Computed values

formula, system, theory, remark, energy of the transition state relative to the gas-phase reactant [eV]
decomposition of chemisorbed HI into hydrogen and iodine adatoms on Mo(321) pre-covered with 6.3 iodine atoms per nm², cell cross-section 1.11 nm^2, rev-vdW-DF2, this method missed its lab check on clean surfaces' barriers; any barrier to entering the layer is left out, -0.42